Simulation summary

crystal; system; method; remark; adsorption energy of the intact molecule, negative when bound [eV]
SiOCH model surface of methylated a-SiO₂ (2.8 Si-CH₃/nm², 1.4 OH/nm²); benzotriazole adsorbed, supercell area of 1.45 nm²; ωB97M-V//r²SCAN+rVV10; "not checked against measurements; one patch of a glass that a learned potential made; the slab may have a lower form"; -0.94